Computed values

- bare Rh(111) surface, surface Rh atom (bonded to 9 Rh, and to Cl and Mo of the adsorbate; 0.1 Å above the adsorbate-free surface's top heavy atom) beside intact adsorbed MoO2Cl2, adsorbed at a surface density of 1.01 × 10¹⁴ per cm²: RPBE ΔSCF on r2SCAN+rVV10 geometries (remark: its lab check passed, but had no case like this; at best metastable, as a reacted form is lower) binding energy of the Rh 3d5/2 photoemission line (zero at the Fermi level, calibrated using one measured line) 307.16 eV, EB(Rh 3d5/2) − EB(substrate Rh 3d5/2) -0.06 eV